Task: estimate the DFT-HSE06 result for an Ag-on-Hf substitution in ordered Hf$_{0.5}$Zr$_{0.5}$O$_2$ (No. 7) (an ordered alloy, in its lowest form at each charge) (remark: not checked against measurements).
Answer: relaxation volume for q = -3, E$_F$ at the VBM 13.3 Å^3, relaxation volume (charge state -3, electron reservoir at the CBM) 8.1 Å^3, linear strain dependence of the formation energy under in-plane biaxial tension on (001), defect charge -3, Fermi level pinned at the valence band edge -199 meV/% and strain derivative of the defect formation energy under uniaxial tension along [100], charge state -3, Fermi level at the VBM -8 meV/%

Task: estimate the DD-r²SCAN result for a Pd-on-Al substitution in α-aluminum oxide (No. 167) (in its lowest form at each charge) (remark: not checked against measurements).
Answer: V$_{rel}$ (q = 0) 7.2 Å^3

Q: What does DFT-r2SCAN give for a La-on-Hf substitution in baddeleyite-type hafnia (in its lowest form at each charge) (remark: not checked against measurements)?
A: The V$_{rel}$ (q = 0) is 13.4 Å^3.

Task: estimate the DFT-HSE06 result for a Hg-on-Ga substitution in gallium nitride (GaN) (in its lowest form at each charge) (remark: not checked against measurements).
Answer: V$_{rel}$ (q = 0) 9.9 Å^3, biaxial strain coefficient of the formation energy, (001) plane, tensile strain positive, charge state q = 0 -155 meV/%, minimum ∂E$_{form}$/∂ε over orientations, uniaxial tension along [100] with lateral relaxation, charge state 0 -82 meV/% and highest slope of formation energy vs. tensile strain among defect orientations, uniaxial stress along [100], charge 0 -38 meV/%

Task: estimate the r²SCAN (VASP) result for Al on Ga's site at the coherent twin boundary on (111) in GaP (F-43m) (a rotation twin, charge 0).
Answer: relaxation volume far from the fault 0.1 Å^3

Q: What does DD-r²SCAN give for a Ta-on-Si substitution in 4H-silicon carbide (in its lowest form at each charge) (remark: not checked against measurements)?
A: The relaxation volume for q = -1, E$_F$ at the VBM is 9.5 Å^3, the relaxation volume (charge state -1, electron reservoir at the CBM) is 9.0 Å^3, the linear strain dependence of the formation energy under in-plane biaxial tension on (001), defect charge -1, Fermi level pinned at the valence band edge is -316 meV/% and the strain derivative of the defect formation energy under uniaxial tension along [100], charge state -1, Fermi level at the VBM is -126 meV/%.

Q: What does HSEsol give for the Zn vacancy paired with an Al-on-Zn substitution in zinc oxide (ZnO) (in its lowest form at each charge) (remark: not checked against measurements)?
A: The relaxation volume for q = -1, E$_F$ at the VBM is -2.8 Å^3, the relaxation volume (charge state -1, electron reservoir at the CBM) is -5.2 Å^3, the linear strain dependence of the formation energy under in-plane biaxial tension on (001), defect charge -1, Fermi level pinned at the valence band edge is 9 meV/%, the rate of change of the formation energy with uniaxial-stress tensile strain along [100], q = -1, Fermi energy at the valence band edge, lowest value over orientations is -7 meV/% and the max ∂E$_{form}$/∂ε for [100] uniaxial stress, tension positive, maximum taken over orientations, charge state q = -1, ε$_F$ = VBM is 9 meV/%.

Q: What does DFT-PBEsol give for a Fe-on-Al substitution in B2 ruthenium aluminide (remark: not checked against measurements)?
A: The relaxation volume ΔV$_{rel}$ is -1.7 Å^3, the local magnetic moment on the solute atom is 2.4 μ_B, the difference in total spin moment between the defective and perfect supercells, M(defect) − M(perfect) is 2.8 μ_B, the strain derivative of the formation energy under tensile biaxial strain in the (001) plane is 24 meV/% and the strain coefficient of the formation energy for uniaxial stress along [100], tension positive is 8 meV/%.

Q: What does DFT-r2SCAN give for F on O's site next to a vacancy of O in alpha-quartz GeO2 (P3121) (in the lowest form on its migration path) (remark: a rival form or path lies close; not checked against measurements)?
A: The relaxation volume for q = +1, E$_F$ at the VBM is -10.2 Å^3 and the relaxation volume (charge state +1, electron reservoir at the CBM) is -3.6 Å^3.

Q: What does DFT-r2SCAN give for interstitial B diffusion in nickel monosilicide (NiSi) (No. 62) (at the highest saddle for diffusion in three dimensions, B next to 2 Ni and 2 Si) (remark: rough, from a coarse k-mesh)?
A: The relaxation volume ΔV$_{rel}$ is 11.6 Å^3.

Q: What does DFT-r2SCAN give for the N vacancy paired with a Si-on-Al substitution in aluminum nitride (AlN) (in its lowest form at each charge) (remark: not checked against measurements)?
A: The relaxation volume for q = +1, E$_F$ at the VBM is -2.2 Å^3, the relaxation volume (charge state +1, electron reservoir at the CBM) is 4.5 Å^3, the linear strain dependence of the formation energy under in-plane biaxial tension on (001), defect charge +1, Fermi level pinned at the valence band edge is 117 meV/%, the rate of change of the formation energy with uniaxial-stress tensile strain along [100], q = +1, Fermi energy at the valence band edge, lowest value over orientations is 13 meV/% and the max ∂E$_{form}$/∂ε for [100] uniaxial stress, tension positive, maximum taken over orientations, charge state q = +1, ε$_F$ = VBM is 98 meV/%.

Task: estimate the DFT-r2SCAN result for a substitutional Ge dopant in niobium (Nb) (remark: the same calculation in PBEsol missed its lab check).
Answer: relaxation volume ΔV$_{rel}$ -3.9 Å^3, strain derivative of the formation energy under tensile biaxial strain in the (110) plane 20 meV/% and strain coefficient of the formation energy for uniaxial stress along [100], tension positive 13 meV/%

Q: What does DFT-r2SCAN give for a substitutional La dopant in tantalum (Ta) (No. 229)?
A: The Ω$_{rel}$ (supercell size: 216 sites) is 8.4 Å^3, the shortest defect–Ta distance is 2.95 Å and the net atomic charge of the La defect atom from Bader analysis is 0.15 e.

Task: estimate the DD-r²SCAN result for a substitutional Li dopant in carbon (C) (No. 227) (in its lowest form at each charge) (remark: the spin is unsure).
Answer: relaxation volume for q = +1, E$_F$ at the VBM 5.7 Å^3, relaxation volume (charge state +1, electron reservoir at the CBM) 6.6 Å^3, linear strain dependence of the formation energy under in-plane biaxial tension on (001), defect charge +1, Fermi level pinned at the valence band edge -298 meV/%, rate of change of the formation energy with uniaxial-stress tensile strain along [110], q = +1, Fermi energy at the valence band edge, lowest value over orientations -207 meV/% and max ∂E$_{form}$/∂ε for [110] uniaxial stress, tension positive, maximum taken over orientations, charge state q = +1, ε$_F$ = VBM -87 meV/%

Task: estimate the DFT-HSE06 result for As on B's site next to interstitial H in cubic BAs (F-43m) (in its lowest form at each charge) (remark: not checked against measurements).
Answer: V$_{rel}$ (q = 0) 19.8 Å^3, biaxial strain coefficient of the formation energy, (001) plane, tensile strain positive, charge state q = 0 -275 meV/%, minimum ∂E$_{form}$/∂ε over orientations, uniaxial tension along [110] with lateral relaxation, charge state 0 -150 meV/% and highest slope of formation energy vs. tensile strain among defect orientations, uniaxial stress along [110], charge 0 -120 meV/%

Task: estimate the DD-r²SCAN result for the In vacancy paired with a N-on-O substitution in bixbyite indium(III) oxide (No. 206) (in its lowest form at each charge) (remark: not checked against measurements).
Answer: relaxation volume for q = +2, E$_F$ at the VBM 3.6 Å^3, relaxation volume (charge state +2, electron reservoir at the CBM) 15.0 Å^3, minimum dE_f/dε over defect orientations for biaxial tensile strain in the (001) plane, q = +2, E$_F$ at the VBM -52 meV/%, biaxial strain coefficient of the defect formation energy ((001) plane, tensile positive), highest value over all orientations, charge state +2, Fermi energy at the valence-band edge -33 meV/%, rate of change of the formation energy with uniaxial-stress tensile strain along [110], q = +2, Fermi energy at the valence band edge, lowest value over orientations -31 meV/% and max ∂E$_{form}$/∂ε for [110] uniaxial stress, tension positive, maximum taken over orientations, charge state q = +2, ε$_F$ = VBM 8 meV/%

Q: What does DD-r²SCAN give for an interstitial N atom paired with an interstitial N atom in silicon (Si) (in its lowest form at each charge)?
A: The V$_{rel}$ (q = 0) is 13.4 Å^3, the minimum dE_f/dε over defect orientations for biaxial tensile strain in the (001) plane, charge state 0 is -207 meV/%, the maximum dE_f/dε over defect orientations for biaxial tensile strain in the (001) plane, charge state 0 is 100 meV/%, the minimum ∂E$_{form}$/∂ε over orientations, uniaxial tension along [110] with lateral relaxation, charge state 0 is -158 meV/% and the highest slope of formation energy vs. tensile strain among defect orientations, uniaxial stress along [110], charge 0 is 84 meV/%.

Task: estimate the DFT-r2SCAN result for the Al self-interstitial in purple plague (AuAl$_2$) (No. 225) (in an open site, not as a dumbbell, lowest such form found).
Answer: Ω$_{rel}$ (supercell size: 96 sites) 7.1 Å^3 and Q$_{Bader}$(Al_i) 1.00 e

Q: What does DFT-r2SCAN give for interstitial H diffusion in silver (Ag) (No. 225) (at the highest saddle for diffusion in three dimensions, H next to 3 Ag) (remark: rough, from a coarse k-mesh)?
A: The relaxation volume ΔV$_{rel}$ is 2.6 Å^3.

Task: estimate the DFT-r2SCAN result for interstitial Ta in diamond-cubic Ge (Fd-3m) (in the lowest form on its migration path) (remark: this method missed its lab check).
Answer: relaxation volume for q = +2, E$_F$ at the VBM 18.7 Å^3 and relaxation volume (charge state +2, electron reservoir at the CBM) 33.6 Å^3

Q: What does DFT-PBEsol give for a Zr-on-Al substitution in L12 scandium trialuminide (remark: not checked against measurements)?
A: The relaxation volume ΔV$_{rel}$ is 12.8 Å^3, the minimum dE_f/dε over defect orientations for biaxial tensile strain in the (001) plane is -130 meV/%, the biaxial strain coefficient of the defect formation energy ((001) plane, tensile positive), highest value over all orientations is -83 meV/%, the strain derivative of the defect formation energy for uniaxial stress along [100] (tensile strain positive), minimum over defect orientations is -73 meV/% and the strain derivative of the defect formation energy for uniaxial stress along [100] (tensile strain positive), maximum over defect orientations is -34 meV/%.

Task: estimate the DFT-PBEsol result for a Fe-on-Ni substitution in B2 nickel monoaluminide (No. 221) (remark: not checked against measurements).
Answer: relaxation volume ΔV$_{rel}$ -0.6 Å^3, local magnetic moment on the solute atom 0.0 μ_B, difference in total spin moment between the defective and perfect supercells, M(defect) − M(perfect) 0.0 μ_B, strain derivative of the formation energy under tensile biaxial strain in the (001) plane 5 meV/% and strain coefficient of the formation energy for uniaxial stress along [100], tension positive 1 meV/%

Task: estimate the RPBE result for a substitutional Li dopant in gold (Au) (remark: the same calculation in PBEsol missed its lab check).
Answer: relaxation volume ΔV$_{rel}$ -3.7 Å^3, strain derivative of the formation energy under tensile biaxial strain in the (111) plane 16 meV/% and strain coefficient of the formation energy for uniaxial stress along [100], tension positive 2 meV/%

Task: estimate the DFT-r2SCAN result for a substitutional Zn dopant in rhodium metal (Rh) (remark: the same calculation in PBEsol missed its lab check).
Answer: relaxation volume ΔV$_{rel}$ -0.2 Å^3, strain derivative of the formation energy under tensile biaxial strain in the (111) plane 5 meV/% and strain coefficient of the formation energy for uniaxial stress along [100], tension positive 1 meV/%

Q: What does DFT-r2SCAN give for Si_Pd–Pd_i complex in palladium monosilicide (PdSi) (No. 62) (lowest such form found)?
A: The Ω$_{rel}$ (supercell size: 96 sites) is 20.7 Å^3, the Bader charge of the Si antisite atom is 0.28 e and the Q$_{Bader}$(Pd_i) is -0.97 e.

Task: estimate the DFT-HSE06 result for a Mn-on-La substitution in A-type lanthana (in its lowest form at each charge) (remark: not checked against measurements).
Answer: relaxation volume for q = +2, E$_F$ at the VBM 5.1 Å^3 and relaxation volume (charge state +2, electron reservoir at the CBM) 6.8 Å^3

Q: What does DFT-HSE06 give for the In vacancy paired with a B-on-In substitution in indium phosphide (InP) (in the lowest form on its migration path) (remark: the same calculation in r2SCAN missed its lab check)?
A: The relaxation volume for q = -3, E$_F$ at the VBM is -53.5 Å^3 and the relaxation volume (charge state -3, electron reservoir at the CBM) is -96.0 Å^3.

Q: What does DFT-r2SCAN give for a Ta-on-Al antisite defect in tantalum trialuminide (Al$_3$Ta) (No. 139) (the 4d Al site, D022 structure)?
A: The Ω$_{rel}$ (supercell size: 256 sites) is 7.3 Å^3 and the shortest defect–Al distance is 2.77 Å.

Q: What does DFT-r2SCAN give for a Pd-on-Si substitution in zinc-blende Si$_{0.5}$Ge$_{0.5}$ (an ordered alloy, in its lowest form at each charge) (remark: the spin is unsure; not checked against measurements)?
A: The relaxation volume for q = -1, E$_F$ at the VBM is 1.2 Å^3, the relaxation volume (charge state -1, electron reservoir at the CBM) is 4.0 Å^3, the minimum dE_f/dε over defect orientations for biaxial tensile strain in the (001) plane, q = -1, E$_F$ at the VBM is -121 meV/%, the biaxial strain coefficient of the defect formation energy ((001) plane, tensile positive), highest value over all orientations, charge state -1, Fermi energy at the valence-band edge is 49 meV/%, the rate of change of the formation energy with uniaxial-stress tensile strain along [110], q = -1, Fermi energy at the valence band edge, lowest value over orientations is -108 meV/% and the max ∂E$_{form}$/∂ε for [110] uniaxial stress, tension positive, maximum taken over orientations, charge state q = -1, ε$_F$ = VBM is 24 meV/%.

Task: estimate the DFT-r2SCAN result for a Ti-on-Ta substitution in rock-salt tantalum carbide (remark: not checked against measurements).
Answer: relaxation volume ΔV$_{rel}$ -1.7 Å^3, strain derivative of the formation energy under tensile biaxial strain in the (001) plane 58 meV/% and strain coefficient of the formation energy for uniaxial stress along [100], tension positive 25 meV/%

Q: What does DFT-HSE06 give for interstitial N in InGaZnO4 (P2/m) (with its cations ordered, in its lowest form at each charge) (remark: not checked against measurements)?
A: The relaxation volume for q = +2, E$_F$ at the VBM is 18.1 Å^3 and the relaxation volume (charge state +2, electron reservoir at the CBM) is 25.5 Å^3.

Q: What does DD-r²SCAN give for a N-on-B antisite defect in c-boron nitride (in its lowest form at each charge) (remark: not checked against measurements)?
A: The relaxation volume for q = +1, E$_F$ at the VBM is 1.3 Å^3, the relaxation volume (charge state +1, electron reservoir at the CBM) is 1.9 Å^3, the linear strain dependence of the formation energy under in-plane biaxial tension on (001), defect charge +1, Fermi level pinned at the valence band edge is -53 meV/%, the rate of change of the formation energy with uniaxial-stress tensile strain along [110], q = +1, Fermi energy at the valence band edge, lowest value over orientations is -103 meV/% and the max ∂E$_{form}$/∂ε for [110] uniaxial stress, tension positive, maximum taken over orientations, charge state q = +1, ε$_F$ = VBM is 49 meV/%.